{"formula": "zinc substituting for hafnium near the interface of amorphous HfO2 on amorphous In3GaZn2O8", "case": "distance to interface 2 = 2.5 Å, in a-HfO2, O coordination number 7", "xc": "HSE06", "remark": "one site in one model; a metastable level; this method missed its lab check", "vertical CTL (-1 → -2) referenced to the VBM of a-In3GaZn2O8 [eV]": 2.40, "energy gained by relaxing the defect in charge state -2 from the geometry of charge state -1 [eV]": 1.37, "configuration-coordinate difference ΔQ between the -1 and -2 charge states [amu^½ Å]": 5.1}